RuPt (P4/mmm), +1.6% biaxial strain in the (001) plane | WC (remark: without LO-TO splitting) | highest-frequency Γ mode without LO–TO splitting: 204 cm-1